DD-PBE0 on HSE06 geometries gives Ga on As's site next to N on As's site in zinc-blende GaAs (F-43m) (charge -1, spin 1/2, about C1 symmetry, nucleus: As with 4 Ga at 2.45 to 2.50 Å, 4.0 Å from the atom with the most spin) an eQV_zz/h at the ⁷⁵As nucleus of -15.5 MHz and an integrated spin magnetization in the atom's Voronoi volume of 0.051 electrons.